Calculated properties

Calculations on an O atom (bonded to 1 In, 1 Ga and 2 Zn; 3.69 Å from the defect) at interstitial H (charge +1; as a hydroxyl; nearest metals Ga at 2.3 Å, Zn at 2.5 Å, Zn at 2.7 Å, In at 2.8 Å and In at 3.5 Å) in InGaZnO₄ (amorphous, quench rate = 270 K/ps) with r2SCAN meta-GGA (remark: not checked against measurements; a learned potential made the glass; includes a lasting rearrangement of the glass; without the cell's charged background, about 0.2 eV higher per unit of positive charge; with the core hole its sign may differ) yield an initial-state ΔBE(O 1s) vs. the O mean in the defect-free film of -0.20 eV and an initial-state O 1s core-level binding energy shift relative to the same atom in the defect-free structure of 0.19 eV.